Calculated properties

| formula | case | method | remark | Ge 3d5/2 core ionization energy (relative to the vacuum level of the surface with no adsorbate, calibrated using one experimental peak) [eV] | ΔBE(Ge 3d5/2) vs. the substrate peak [eV] |
|---|---|---|---|---|---|
| bare (100)-oriented germanium surface with asymmetric dimers in a primitive (2×2) pattern | surface Ge atom (bonded to 3 Ge, and to Si of the adsorbate; 0.4 Å below the adsorbate-free surface's top heavy atom) beside reacted SiH3Cl (split into SiH3 (on Ge) and Cl (on Ge)), surface coverage 0.78 nm⁻² | HSE06 ΔSCF on r2SCAN+rVV10 geometries | its lab check passed, but had no case like this; a 3p hole stands in for the 3d one; other products may be lower | 33.88 | 0.06 |